Q: What does HISS give for a Si dangling bond (backed by three O) near the interface of SiO2 on Si(111) (4.8 Å into the amorphous SiO2 from interface 2) (remark: one site in one model; one charge is only metastable; the same calculation in HSE06 missed its lab check)?
A: The 0/-1 CTL with respect to the VBM of Si is 2.35 eV.